r2SCAN meta-GGA run on amorphous In-Ga-Zn oxide (In:Ga:Zn = 4:2:3), Zn atom (bonded to 4 O; 3.61 Å from the defect) at an O vacancy (charge +2; the missing O was bonded to 2 In, 1 Ga and 1 Zn; nearest metals In at 2.1 Å, Zn at 2.3 Å, Ga at 2.5 Å, In at 2.7 Å and In at 3.4 Å) (remark: such values missed their lab check; a learned potential made the glass) finished: nuclear quadrupole coupling constant C_Q of ⁶⁷Zn = 28.3 MHz, asymmetry ηQ of the quadrupole coupling tensor = 0.45